DFT results

formula  space group  system  functional  volume change [%]
MoReS2Se2  P3m1, No. 156  under 1.5 GPa pressure  PBE+D3(BJ)  -2.491
D023 ZrAl3  I4/mmm  at 5 GPa  r²SCAN  -4.081
Cu2NiSe3  P-6m2  at 6 GPa  GGA-PBE  -7.017
ZrReS2Te2  P-6m2, No. 187  under 1.5 GPa pressure  r²SCAN+D3(BJ)  -3.840
MnCo3Ni  R3m  at 4 GPa  GGA-PBEsol  -1.570
CsPbClBr2  P4/mmm, No. 123  under 1 GPa pressure  GGA-PBE  -4.448
high-temperature hexagonal cesium trichlorocuprate(II)  -  under 0.5 GPa pressure  GGA-PBE  -3.193
titanium niobium carbide TiNbC2  P4/mmm, No. 123  under 4.5 GPa pressure  GGA-PBE  -1.558
cobalt diiodide  P-3m1, No. 164  under 2 GPa pressure  rev-vdW-DF2  -6.108
RhCuAl4  P4/mmm  at 9 GPa  GGA-PBEsol  -6.787
lead magnesium sulfide PbMg3S4  R3m, No. 160  under 3 GPa pressure  GGA-PBE  -5.518
vanadium tungsten oxide VWO5  I4mm, No. 107  under 5 GPa pressure  r²SCAN  -3.404
dihafnium sulfide  P6_3/mmc, No. 194  under 12 GPa pressure  GGA-PBE  -7.457
Al4C2Ge  R3m, No. 160  under 3 GPa pressure  GGA-PBE  -2.960
copper bismuth telluride CuBiTe2  R3m, No. 160  under 3 GPa pressure  GGA-PBE  -8.310
barium scandium tin oxide BaSc2SnO6  R32, No. 155  under 4 GPa pressure  GGA-PBEsol  -3.028
strontium hafnium titanium oxide Sr2HfTiO6  P4/mmm, No. 123  under 10 GPa pressure  GGA-PBE  -5.278
Li3SeS2  P4/mmm, No. 123  under 20 GPa pressure  GGA-PBE  -22.20
ordered Mg0.5Zn0.5O  R3m, No. 160  under 8 GPa pressure  GGA-PBEsol  -5.232
aluminium niobate  P-4m2, No. 115  under 20 GPa pressure  GGA-PBEsol  -8.118
TaSbCl  P3m1, No. 156  under 6 GPa pressure  PBE+D3(BJ)  -8.375
hexagonal Li3Sb  P63/mmc  at 3 GPa  GGA-PBEsol  -8.216
magnesium metagermanate ilmenite  -  under 6 GPa pressure  GGA-PBEsol  -3.127
Ga2CO  P3m1  at 7.5 GPa  GGA-PBE  -5.146